A Cl atom (in ClH2Si; bonded to Si) of the adsorbed product of the step SiH2Cl2 → SiH2Cl* + Cl* on uncovered (110) face of molybdenum (coverage 0.89 per nm²) was studied in RPBE ΔSCF on r2SCAN+rVV10 geometries (remark: its lab check passed, but had no case like this; the product may have lower forms), where its core-level Cl 2p3/2 binding energy (from the Fermi level, calibrated to one measured line) equals 199.31 eV.

the reaction CH3C(O)NCH* + O* → CH3C(O)NC* + OH* on Ru(0001) was studied in harmonic transition-state theory on r2SCAN+rVV10//rev-vdW-DF2 (remark: the same calculation in rev-vdW-DF2 missed its lab check on barriers), where its log10 of the forward rate constant in s⁻¹ (200 °C, per site at unit coverages) equals -3.7, its log10 of the forward rate constant in s⁻¹ (300 °C, per site at unit coverages) equals -0.6, its log10 of the forward rate constant in s⁻¹ (400 °C, per site at unit coverages) equals 1.6 and its log10 of the backward rate constant in s⁻¹ (300 °C, per site at unit coverages) equals 2.3.

Within optB88-vdW//rev-vdW-DF2, CH2CCH adsorbed on Si-terminated NiSi2(111) (remark: the same calculation in rev-vdW-DF2 missed its lab check) is found to have a formation energy (against CH4(g) and H2(g)) of 3.66 eV.

Within harmonic transition-state theory on optB88-vdW//rev-vdW-DF2, the reaction Al(CH3)3I* → Al(CH3)3* + I* on Al-terminated γ-TiAl(110) (remark: the same calculation in rev-vdW-DF2 missed its lab check on barriers; only an estimate, as no saddle converged) is found to have a log10 of the forward rate constant in s⁻¹ (200 °C) of 11.2, a log10 of the forward rate constant in s⁻¹ (300 °C) of 11.7, a log10 of the forward rate constant in s⁻¹ (400 °C) of 12.0 and a log10 of the backward rate constant in s⁻¹ (300 °C, per site at unit coverages) of 10.2.

the gas-phase dissociation InF3(py)⁺ (in loosely held pieces) → InF3 + pyridine⁺ (py: pyridine) was studied in ωB97M-V//ωB97X-D3(BJ) (remark: not checked against measurements), where its dissociation energy at 0 K equals 0.30 eV.

Within HISS, missing oxygen atom in amorphous In-Ga-Zn oxide with In, Ga and Zn in the atomic ratio 5:1:6 (162-atom sample no. 6, Fermi level at the conduction band minimum, against ½O2) (remark: a learned potential made the glass; not checked against measurements) is found to have a lowest formation energy plus long-range migration barrier (charge +2) of 4.05 eV.

Si nitride Si-N scission by HF (Si(OH)3-NHSiF3 cluster, aqueous phase) (3 further explicit waters, etchant at 1 mol/L, an alternative to the lowest path found, associative path) was studied in LC-ωPBE-D3(BJ)/SMD//B3LYP-D4 (remark: this method missed its lab check; ωB97M-V's Si-N barriers are far below those from measured etch rates), where its Gibbs energy barrier at 25 °C (largest rise from the reactants or any minimum reached first) equals 59.7 kJ/mol.

GaCl3/Ge(100)-p(2×2), clean surface with buckled dimers (coverage 0.78 per nm², intact) was studied in r2SCAN+rVV10, where its net Bader charge on the adsorbate equals -0.55 e and its vacuum level shift on adsorption equals 0.51 eV.

Within rev-vdW-DF2, scission of HCN* into CH* and N* on the (011) face of PtSi terminated by Si (axes b < a < c) (remark: the surface itself rearranges; a much lower path may exist) is found to have a C-N distance in the transition state (breaking bond) of 2.13 Å, a magnitude of the transition state's imaginary frequency (rigid slab) of 355 cm-1, a net Bader charge on the adsorbate in the transition state of -2.92 e and a zero-point correction to the forward barrier of -0.06 eV.

wurtzite BeO (stress-free) was studied in hybrid DFT (HSE06) (remark: not checked against measurements), where its longitudinal sound speed along c at open circuit equals 12.84 km/s.

3C-SiC (F-43m) with Al on 6.25% of the Si sites (3.0×10²¹ cm⁻³) (periodic array of neutral dopants, at the undoped r2SCAN lattice, no spin-orbit coupling) was studied in DFT (r2SCAN) (remark: not checked against measurements), where its Fermi level below the valence band edge (undoped host with as many holes in rigid bands) equals 0.263 eV and its density of states at the Fermi level (undoped host with as many holes in rigid bands) equals 1.6e+22 per eV per cm³.

A F-for-O substitution in HfO2 [Pca2_1] (charge 0, spin 1/2, on the O site with 3 Hf at a mean 2.10 Å, about C1 symmetry, nucleus: O with 4 Hf at 2.12 to 2.21 Å, 2.14 Å from the atom with the most spin) was studied in hybrid DFT (HSE06) (remark: this charge is never the stable one; the electron may be partly the host's own), where its net p spin on the atom (in its PAW sphere) equals 0.024 electrons.

the elementary step CH2CCH* → CH2C* + CH* on Al3Sc(111) with mixed Al/Sc termination was studied in optB88-vdW//rev-vdW-DF2 (remark: the same calculation in rev-vdW-DF2 missed its lab check), where its activation barrier from the adsorbed reactant equals 0.90 eV.

Within r2SCAN ΔSCF on r2SCAN+rVV10 geometries, an O atom (bonded to Ru, and to Si of the surface) of intact adsorbed RuO4 on dehydrated a-SiO2 surface carrying free OH groups (1.4 per nm²) alongside strained, exposed Si atoms (coverage 0.69 per nm²) (remark: its lab check passed, but had no case like this; one small patch, and a learned potential made the glass; the surface is metastable, as it has a lower form) is found to have an initial-state part of the O 1s shift (relative to the substrate's own line) of 2.07 eV.

The (3 -1 1) surface of RuAl [Pm-3m] (unreconstructed, vicinal to Al-ended (100), second lowest-energy edge termination in PBEsol at midway chemical potentials, whose least coordinated atom is Al with 4 neighbours, with 1 more Al atom per period than the crystal and its terraces would have) was studied in LDA on rescaled PBEsol geometries (remark: not checked against measurements), where its surface energy (chemical potentials midway between the pure elements' limits) equals 2.30 J/m2.

Within HSE06-D3(BJ)//r2SCAN+rVV10, the etch step (*N)2SiF2 + H2S(g) → (*N)SiF2(SH) + *NH (H2S breaking the Si-N back bond; once the site has reacted with 1 HF; the site also has a dative bond to *NH2) on β-Si3N4(0001) with NH2 and NH coverages of 6.0 and 6.0 nm⁻² (1.50 nm² cell) (remark: r2SCAN+rVV10 missed its lab check on barriers) is found to have an activation barrier (from the adsorbed state) of 2.97 eV, a transition-state energy (relative to the separated reactants) of 2.54 eV and a reverse barrier of 2.46 eV.